Calculated properties

YIr2Si2 (space group I4/mmm), (104) surface by DFT (r2SCAN) → E_surf 1.9 J/m²
(100) Al4Ga4Mn4Zr surface (space group I4/mmm) by DFT (r2SCAN) → E_surf 1.4 J/m²
Mn5Co6Ga (space group Cmmm), (001) surface by DFT (r2SCAN) → E_surf 2.1 J/m²
(001) Cu3Ti2 surface (space group P4/nmm) by r2SCAN+rVV10 → E_surf 2.5 J/m²
(21-34) Mg3O6W surface (space group R-3) by DFT (r2SCAN) → E_surf 1.3 J/m²
(041) In2IrSr surface (space group Cmcm) by DFT (r2SCAN) → E_surf 0.9 J/m²
Cr3Rh7 (space group Amm2), (011) surface by DFT (r2SCAN) → E_surf 2.5 J/m²
(111) B6Co21Mn2 surface (space group Fm-3m) by DFT (r2SCAN) → E_surf 2.4 J/m²